Simulation summary

Within DFT-PBEsol, TiTaSi$_{4}$ [No. 22] is found to have a DOS within ~0.4 eV of E$_{F}$ of 0.285 states/eV per atom.
the Al$_{2}$CS(11-20) surface [No. 160] (10.4 Å film) was studied in r²SCAN+D3(BJ), where its E$_{vac}$ − E$_{VBM}$ equals 4.9 eV.
the ZrSiO$_{4}$(110) surface [No. 216] (11.7 Å film) was studied in PW91, where its E$_{vac}$ − E$_{VBM}$ equals 5.4 eV.
A P$_{\mathrm{Se}}$ center in Li$_{3}$LaCSe [No. 8] (1 in 4) was studied in PBE+D3(BJ) (remark: doubtful), where its total magnetization of the cell equals 0.281 μB and its largest local magnetic moment (spin contribution) equals 0.056 μB.
A (110) film of SrTe (about 9 Å thick) was studied in DFT-PBE, where its calculated E$_{g}$ (direct) equals 1.877 eV.
the ordered Ga$_{0.6}$Al$_{0.4}$As(11-20) surface [No. 160] (4.1 Å film) was studied in MACE-MPA-0+D3(BJ) (machine-learned potential), where its γ$_{surf}$ equals 0.8 J/m².
Within rev-vdW-DF2, a sheet of Sc$_{2}$Ge$_{2}$S$_{5}$ [No. 164] (1 layer) is found to have an average electron effective mass of 0.27 m_0.
A neutral Vac$_{\mathrm{Te}}$ center in ordered PbTe$_{0.25}$Se$_{0.75}$ [No. 221] (32-atom cell) was studied in DFT-PBEsol, where its calculated HOMO-LUMO gap equals 0.000 eV.
A Mg$_{\mathrm{Ag}}$ center in LaAg$_{2}$ [No. 74] (1 in 16) was studied in DFT-PBE, where its DOS within ~0.4 eV of E$_{F}$ equals 0.759 states/eV per atom.
the TiNbInC(11-20) surface [No. 187] (6.3 Å film) was studied in PET-OMat-S (machine-learned potential), where its γ$_{surf}$ equals 2.1 J/m².
A sheet of FeNbSe4 [Cm] (2 layers) was studied in DFT (LDA) (remark: doubtful), where its calculated bandgap equals 0.0 eV.
Within PBE+D3, a sheet of Sb2Se2Te [R-3m] (1 layer) is found to have an average electron effective mass of 0.10 m_0.
Within DFT-PBEsol, the BPS$_{4}$(100) surface [No. 82] (7.9 Å film) is found to have a γ$_{surf}$ of 0.6 J/m².
Within DFT-PBEsol, TiV$_{2}$C$_{3}$ [No. 71] is found to have an atomic volume of 9 Å³ per atom.
ordered Si$_{0.5}$Ge$_{0.25}$Sn$_{0.25}$ [No. 156] was studied in DFT-PBE, where its lattice parameter along the a axis equals 4.121 Å and its c-axis lattice parameter equals 13.55 Å.
the BePdF$_{6}$(11-20) surface [No. 148] (9.6 Å film) was studied in DFT (LDA), where its E$_{vac}$ − E$_{VBM}$ equals 9.5 eV.